DFT results

Hf5TaRu6 [Immm], (001) surface plane, 6.8-Å-thick slab by DFT-PBEsol -> surface energy per unit area 2.4 J/m²
Bi2O3 [Pbcn], (010) surface plane, 10.4-Å-thick slab by DFT-HSE06 -> surface energy per unit area 0.2 J/m²
RbBeCl3 [Cmc2_1], (010) surface plane, 6.9-Å-thick slab by WC (remark: doubtful: it includes the strain energy of another functional's geometry) -> surface energy per unit area 0.1 J/m²
wurtzite BP [P6_3mc], (10-10) surface plane, 11.0-Å-thick slab by r²SCAN+D4 (remark: doubtful: it includes the strain energy of another functional's geometry) -> surface energy per unit area 1.8 J/m²